DFT results

Compound; Symmetry; System; Method; Result
Sr₄CaSi₃; I4/mcm, tetragonal; -; Meep, on r2SCAN; "wire-grid extinction ratio at 365 nm 21.5 dB; wire-grid transmittance at 365 nm 64 %"
Sm₃Co₆Sn₅; Immm, orthorhombic; -; r2SCAN; volume 19 Å³/atom
LuAl₃C₃; P6₃/mmc, hexagonal; -; r2SCAN+rVV10; net magnetic moment 0.0 μB/atom
Sr₂RhHfO₆; C2/m, monoclinic; (111) slab; r2SCAN; work function 5.1 eV